## a-InGaZnO₄, O atom (bonded to 2 Ga and 2 Zn at 1.88 to 2.07 Å), quenched structure 4, no defects
HSE06 on r2SCAN geometries results
remark: such values missed their lab check; a learned potential made the glass
C_Q(¹⁷O): 4.24 MHz